DFT results

Formula & Space group & Case & Method & Remark & Result \\
\hline
VMnFeGa & F$\bar{4}$3m & - & PBEsol+DMFT & - & largest long-lived d-shell local moment in the paramagnetic state 0.689 μB; maximum instantaneous local moment of a d shell 2.042 μB; quasiparticle mass enhancement 1/Z 1.625 \\
Ca$_{2}$TiSnPN$_{3}$ & Pm & - & MACE-MPA-0 (machine-learned potential) & - & lowest ω$_{opt}$(Γ) (< 0 if imaginary) 109.0 cm^-1 \\
Ta$_{4}$Co$_{3}$ & P6/mmm & - & MACE-MPA-0 (machine-learned potential) & - & heat of formation -0.19 eV atom⁻¹ \\
Ru$_{3}$CoCu$_{6}$Al$_{2}$ & Cm & uniaxially strained by +4.5% along [010], zero transverse strain & DFT-r2SCAN & - & density of states N(E) averaged over approximately E$_{F}$ ± 0.4 eV 0.556 states/eV per atom; DOS spin polarization near E$_{F}$ -11.70 %; max. atomic spin moment m$_{s}$ 2.096 μB \\
ordered Hf$_{0.25}$Ti$_{0.75}$O$_{2}$ & C222 & - & DFT-r2SCAN & doubtful & harmonic mean of the directional hole effective masses 2.475 m_0 \\
ordered MgPbS$_{1.5}$Se$_{0.5}$ & Cmm2 & - & DFT-PBEsol & without LO-TO splitting & maximum zone-center phonon frequency (no LO-TO splitting) 317 cm^-1 \\
Sb$_{3}$S$_{4}$ & R$\bar{3}$m & - & rVV10 & - & density of states N(E) averaged over approximately E$_{F}$ ± 0.2 eV 0.395 states/eV per atom \\
TeO$_{3}$ & R$\bar{3}$c & [0001] axis strained uniaxially by -0.8% & TPSSh & - & theoretical minimum direct band gap 2.542 eV \\